First-principles data

GGA-PBEsol run on WMnFeAl (F-43m, #216), ε_biax = -1% in the (001) plane finished: lowest zone-centre optic mode frequency (negative when imaginary) = 189.4 cm⁻¹
GGA-PBEsol run on Mg7S2Se3Te2 (R3m, #160), ε_biax = +2% in the (0001) plane finished: lowest zone-centre optic mode frequency (negative when imaginary) = 23.86 cm⁻¹, average ε_∞ = 4.944, n_avg (long-wavelength limit, mean over directions) = 2.224